[DD-PBE0 on HSE06 geometries] beta-Ga2O3 in C2/m, Li–N complex (Li_i–N_O), charge +1, spin 1/2, on the O site with 3 Ga at a mean 1.87 Å, about C1 symmetry, nucleus: Ga with 5 O at 1.94 to 2.13 Å and 1 N at 1.95 Å, 1.95 Å from the atom with the most spin (remark: the isotropic part lacks core polarization): isotropic hf interaction constant a of ⁶⁹Ga = -118 MHz, axial hyperfine coupling constant b of ⁶⁹Ga (with A∥ = a + 2b) = 2.11 MHz
[HSE06 hybrid DFT] GaAs, Se–N complex (Se_As–N_As), charge 0, spin 1/2, about Cs symmetry, nucleus: Ga with 4 As at 2.45 to 2.47 Å, 4.31 Å from the atom with the most spin, mean of 2 alike (remark: this charge is never the stable one; the cell is far too small for this state; rough, as it's sensitive to the k-mesh; the isotropic part lacks core polarization): isotropic hf interaction constant a of ⁶⁹Ga = 192 MHz, axial hyperfine coupling constant b of ⁶⁹Ga (with A∥ = a + 2b) = 3.32 MHz